DFT results

Task: estimate the r2SCAN+U result for trigonal WRh2O6 in P321.
Answer: net spin moment 0.0 μ_B/atom

Q: What does r²SCAN give for the (10-11) surface of CaMg2P2 in P-3m1?
A: The IP is 4.0 eV.